Simulation summary

| crystal | space group | system | theory | density of states within about 0.4 eV of the Fermi level [states/eV per atom] |
|---|---|---|---|---|
| cubic Ti$_{2}$C | - | yttrium replacing titanium (Y$_{\mathrm{Ti}}$), Y doping level: 3.12% | DFT-LDA | 0.565 |
| SnCu$_{8}$ | I4/mmm | - | r2SCAN+SOC | 0.298 |